compound	system	method	length of the new As-Al bond in the product [Å]	length of the new H-N bond in the product [Å]
clean (101̄0)-oriented AlN surface	reaction AsH3(g) → AsH2* + H* (dissociative adsorption; AsH2 goes to the Al atom and H to the N atom) at two bonded surface atoms (bare Al and bare N), in-plane supercell area of 1.23 nm²	r2SCAN+rVV10	2.47	1.02